Simulation summary

According to r2SCAN+rVV10, molybdenite (MoS2) (P63/mmc, #194) (2 GPa) has an enthalpy relative to the octahedral (1T) structure of -290.2 meV/atom.